Formula & Space group & System & Functional & Remark & Result \\
\hline
InAl7N8 & #8 & zirconium-for-indium substitution, ordered alloy & r²SCAN with HSE06 band edges & a further charge may be stable; this method missed its lab check & highest stable charge state 1 e; lowest stable charge state 0.00 e \\
bare Si(100), with buckled dimers (p(2×2)) & - & etch step CH3F(g) → CH3 (on 1 Si) + F (on 1 Si) (CH3F breaking its C-F bond), 1.18 nm² cell & transition-state theory on rev-vdW-DF2//r²SCAN+rVV10 & not checked against measurements & log10(rate/s⁻¹) per free site, from the gas at 1 Torr and 250 °C 4.0; log10(rate/s⁻¹) per free site, from the gas at 1 Torr and 600 °C 3.3; log10 of the surface reaction rate constant in s⁻¹ at 25 °C, from the adsorbed state 10.6; log10 of the surface reaction rate constant in s⁻¹ at 250 °C, from the adsorbed state 11.4; log10 of the surface reaction rate constant in s⁻¹ at 600 °C, from the adsorbed state 11.9 \\